When H<sub>2</sub>* → 2 H* on silicon-terminated tetragonal WSi<sub>2</sub>(112) precovered with 8.0 chlorine atoms per square nanometre (1.24 nm² of surface per periodic cell) is calculated with rev-vdW-DF2 (remark: this method missed its lab check on clean surfaces' barriers; the layer has a lower arrangement that the search missed; the surface itself rearranges; may include a further rebuilding of the surface; the saddle is mainly another motion than the bond's breaking), the energy of the activated complex relative to the reactant in the gas phase is 0.61 eV.

We ran ωB97X-D3(BJ) on the pre-reaction complex of the gas-phase protolysis HfHF<sub>3</sub> + H<sub>2</sub> → HfH<sub>2</sub>F<sub>2</sub> + HF (spin singlet) and found that its d(Hf–F) for the bond broken by the reaction is 1.91 Å, its Mayer bond index of the Hf-F bond that the reaction cleaves is 0.98, its length of the hydrogen–hydrogen bond that breaks during the reaction is 0.76 Å, its Mayer BO for the H-H bond that undergoes cleavage is 0.91, its Hf-H internuclear distance for the bond formed in going from reactants to products is 2.75 Å and its Mayer bond order of the Hf–H bond formed in the reaction is 0.07.

We ran r²SCAN on the complex formed by Sr incorporated on the Hf sublattice and Sr incorporated on the Hf sublattice in orthorhombic Hf1 O2 [Pca2<sub>1</sub>, no. 29] (energetically preferred configuration in each charge state) (remark: not checked against measurements) and found that its relaxation volume ΔV<sub>rel</sub> of the -1 charge state, Fermi energy at the valence band edge is 28.1 Å^3 and its defect relaxation volume in charge state -1 at E<sub>F</sub> = E<sub>CBM</sub> is 26.3 Å^3.

When the reaction Si-O + HBr → Si-Br + H-O of one molecule with one Si-O bond in a-HfSiO<sub>4</sub> (site selected as typical, Si–O distance 1.62 Å, first shell of 4 O for the attacked Si and 2 Si for the leaving O, Si–O–Si = 138°) is calculated with r²SCAN+rVV10 (remark: barely checked against measurements; a learned potential made the glass; probably about 0.2 eV too low, to judge by coupled cluster on molecules; the search is unsure in glasses with a metal), the relative TS energy ΔE<sub>TS</sub> (w.r.t. the gas-phase reactant and guest-free glass) is 2.05 eV and the reaction barrier measured from the molecule's most stable state beside the bond is 1.87 eV.

When the reaction Si-O + CH3OH → Si-OCH3 + H-O of one molecule with one Si-O bond in OSG (SiCOH) with one methyl group per three Si atoms (modeled as Si<sub>30</sub>C<sub>10</sub>O<sub>55</sub>H<sub>30</sub>) (site selected as typical, Si–O distance 1.6 Å, first shell of 4 O for the attacked Si and 2 Si for the leaving O, Si–O–Si = 147°) is calculated with transition-state theory on r²SCAN+rVV10 (remark: not checked against measurements; the glass is a bond-switching model; leaves out any barrier to the bond's final parting; no tunnelling or back reaction), the decadic logarithm of the kinetic prefactor in s⁻¹ with the zero-point vibrational term at 25 °C is 13.7, the base-10 logarithm of the unimolecular rate constant in s⁻¹ for reaction of the pre-reactive complex at 400 °C is -2.8, the log10 of the reaction rate per bond in s⁻¹ at 400 °C, in equilibrium with the gas at 1 bar is -8.6, the decadic logarithm of the kinetic prefactor in s⁻¹ with the zero-point vibrational term at 400 °C is 12.7, the base-10 logarithm of the unimolecular rate constant in s⁻¹ for reaction of the pre-reactive complex at 900 °C is 3.5 and the log10 of the reaction rate per bond in s⁻¹ at 900 °C, in equilibrium with the gas at 1 bar is -3.1.

When the complex formed by a vacancy on the C sublattice and Ge incorporated on the Si sublattice in 4H-SiC (at the h site of Si and the k site of C, spin moment 1 μB in charge state +1 and 0 μB in charge state 0) is calculated with r²SCAN (remark: such values missed their lab check), the free-to-bound emission linewidth at 0 K (electron capture in charge state +1) is 0.37 eV and the PL band width W(0 K) for hole capture by the 0 state is 0.40 eV.

We ran r²SCAN on tetragonal Al3 Ti1 [I4/mmm, no. 139] (D022 structure, [110] tensile loading, all other stress components relaxed to zero) (remark: run without spin, though a magnetic state lies lower at the highest stress) and found that its shortest interatomic distance d(Ti–Al) at the highest stress for pairs that were neighbours before straining is 2.7 Å, its largest separation of initially neighbouring titanium and aluminum atoms at the highest stress reached is 3.17 Å, its min. Al-Al distance at max. stress (neighbors defined at zero strain) is 2.7 Å and its longest Al–Al bond length at peak stress (bonds as defined in the unstrained crystal) is 3.17 Å.

When the complex formed by Li incorporated on the Ga sublattice and F incorporated on the O sublattice in β-Ga<sub>2</sub>O<sub>3</sub> (charge +2, spin 3/2, on the Ga site with 4 O at a mean 1.84 Å and the O site with 4 Ga at a mean 2.01 Å, about Cs symmetry, nucleus: Ga with 4 O at 1.82 to 1.89 Å, 3.55 Å from the atom with the most spin, mean of 2 alike) is calculated with HSE (remark: the ground state is unsure; the isotropic part lacks core polarization), the isotropic hf interaction constant a of ⁶⁹Ga is -25.7 MHz and the ⁶⁹Ga anisotropic hyperfine parameter b (A∥ = a + 2b) is 0.40 MHz.

When the reaction Ir(C2H4)2(acac)* → Ir(C2H4)2* + acac* on Ir(111) precovered with 11.2 Al per nm² (1.61 nm² cell, acac: acetylacetonate) is calculated with optB88-vdW//rev-vdW-DF2 (remark: the same calculation in rev-vdW-DF2 missed its lab check on clean surfaces' barriers; the surface itself rearranges; the search may have missed a lower arrangement of the layer; DFT didn't follow the whole path), the energy of the activated complex relative to the reactant in the gas phase is -3.41 eV.

We ran GGA-PBEsol on diffusion of the pair of substitutional Ti and a vacancy on Al sites along the Σ5 (310)[001] symmetric tilt grain boundary in CsCl-type RhAl (remark: not checked against measurements) and found that its migration barrier along [001] is 1.83 eV, its migration barrier along [1-30] is 3.81 eV, its lowest-direction migration energy relative to bulk is -1.01 eV and its migration barrier in the easiest direction minus the bulk's, plus the segregation energy is -1.82 eV.

We ran r²SCAN on W incorporated on the Al sublattice in rhombohedral LaAlO<sub>3</sub> and found that its shortest W–O separation, defect charge +3 is 1.90 Å, its magnitude of the W displacement from its lattice site for defect charge +3 is 0.00 Å, its shortest W–O separation, defect charge +2 is 1.93 Å, its magnitude of the W displacement from its lattice site for defect charge +2 is 0.00 Å, its shortest W–O separation, defect charge +1 is 1.98 Å and its magnitude of the W displacement from its lattice site for defect charge +1 is 0.00 Å.

We ran HSE on Pd incorporated on the Mg sublattice in cubic Mg1 O1 [Fm-3m, no. 225] (charge -1, spin 1/2, about D4h symmetry, nucleus: O with 5 Mg at 1.99 to 2.12 Å and 1 Pd at 2.24 Å, 2.24 Å from the atom with the most spin, mean of 4 alike) and found that its isotropic hyperfine parameter a for ¹⁷O is -46.0 MHz, its anisotropic part b of the ¹⁷O hyperfine interaction (A∥ = a<sub>iso</sub> + 2b) is -10.1 MHz, its ¹⁷O C<sub>Q</sub> is -1.24 MHz, its asymmetry of the EFG tensor is 0.07, its integrated spin magnetization in the atom's Voronoi volume is 0.057 electrons and its integrated s spin density inside the atomic PAW sphere is 0.005 electrons.